First-principles data

1. Sc2TiO5(100) in Cmc21, terminated by Sc2TiO5 over Sc2TiO5: DFT-r2SCAN energy of filled surface states above the top of the valence band 0.38 eV, azimuthally averaged tensile surface stress 1.9 N/m